With transition-state theory on HSE06-D3(BJ)//r2SCAN+rVV10, we obtain for tetrakis(dimethylamido)hafnium adsorbed on a full inhibitor layer of trichloro(propyl)silane (bound by Si(nPr)Cl3 + H* → SiC3H7Cl2* + HCl; 2.5 per nm²) on amorphous HfO2 with 6.7 OH per nm² (1.19 nm² cell) (remark: not checked against measurements; one patch of a glass that a learned potential made; with estimated vibrations) a Arrhenius activation energy of molecular desorption (250 °C) of 0.82 eV, a log10 of the rate constant of molecular desorption in s⁻¹ (150 °C) of 9.3, a log10 of the rate constant of molecular desorption in s⁻¹ (250 °C) of 11.2 and a log10 of the rate constant of molecular desorption in s⁻¹ (350 °C) of 12.4. Calculations on gaseous Al(CH2CHCH2)(N(CH3)2)2 (10 Pa in 100 Pa of N2) with unimolecular rate theory on ωB97M(2)//PBE0-D3(BJ) (remark: the same calculation in ωB97M-V missed its lab check on main-group rates) yield a log10 of the total one-step unimolecular decomposition rate in s⁻¹ (100 °C) of -9.7, a log10 of the total one-step unimolecular decomposition rate in s⁻¹ (200 °C) of -4.9, a log10 of the total one-step unimolecular decomposition rate in s⁻¹ (300 °C) of -1.8, a log10 of the total one-step unimolecular decomposition rate in s⁻¹ (400 °C) of 0.4 and a temperature at which the total one-step unimolecular decomposition rate reaches 0.01 s⁻¹ of 295 °C. With r2SCAN + Boltzmann transport with a constant mean free path, we obtain for antiperovskite Y$_{3}$TlC (Pm$\bar{3}$m, No. 221) (r2SCAN structure) (remark: this method missed its lab check; its Fermi surface is small, so slight doping could change this greatly) an ordinary weak-field Hall coefficient at 295 K (negative if electron-like) of -255 ×10⁻¹⁰ m³/C. Calculations on a Zn atom (bonded to 3 O; to 4 O without the defect; 2.18 Å from the defect) at an O vacancy (charge 0; the missing O was bonded to 1 In, 1 Ga and 2 Zn; nearest metals In at 1.5 Å, Ga at 1.8 Å, Zn at 2.2 Å, Zn at 2.7 Å and Ga at 3.5 Å) in non-crystalline InGaZnO$_{4}$ formed by cooling at 3 kelvin per picosecond with r²SCAN (remark: such values missed their lab check; a learned potential made the glass; includes a lasting rearrangement of the glass) yield a quadrupole coupling C_Q of ⁶⁷Zn of -35.1 MHz and a field-gradient asymmetry η of 0.88. With r²SCAN, we obtain for Ge on the Al site in wurtzite AlN (P6$_{3}$mc, No. 186) (net spin 1 μB at charge 0 and 0 μB at charge -1) (remark: one charge is never the lowest (negative U); such values missed their lab check) a relaxation energy (charge 0, from the geometry of charge -1) of 1.33 eV and a relaxation energy (charge -1, from the geometry of charge 0) of 1.58 eV. Calculations on Al on the Y site in bixbyite Y$_{2}$O$_{3}$ (on the 8a site with 6 O neighbours at a mean 2.28 Å, with the pure elements as reservoirs) with rev-vdW-DF2 with HSE06 band edges (remark: not checked against measurements) yield a formation energy with Fermi level in mid gap of 2.97 eV and a most stable charge with Fermi level in mid gap of 0.00 e. With r²SCAN, we obtain for an In atom (bonded to 6 O; 3.35 Å from the defect) at interstitial H (charge +1; as a hydroxyl; nearest metals Zn at 2.5 Å, Zn at 2.6 Å, In at 2.6 Å, In at 2.6 Å and Zn at 2.8 Å) in indium zinc oxide (amorphous, 1 In per 2 Zn) (remark: not checked against measurements; a learned potential made the glass; without the cell's charged background, about 0.2 eV higher per unit of positive charge; with the core hole its sign may differ) an initial-state In 1s binding-energy shift (relative to its element's mean in the defect-free film) of -0.02 eV and an initial-state In 1s binding-energy shift (relative to the same atom without the defect) of 0.03 eV. With r²SCAN, we obtain for an Os interstitial defect in diamond cubic Si (Fd$\bar{3}$m, No. 227) (in its lowest form at each charge) a relaxation volume (charge 0) of 0.9 Å³, a slope of the formation energy with tensile biaxial strain in the (001) plane (charge 0) of -7 meV/% and a slope of the formation energy with tensile strain under uniaxial stress along [110] (charge 0) of -3 meV/%.